Formula; Case; Theory; Lowest Γ-point phonon frequency excluding acoustic modes (imaginary reported as negative) [cm^-1]
full-Heusler Pd2LiGe; -3% strain applied along the [001] axis; DFT-PBEsol; 120.1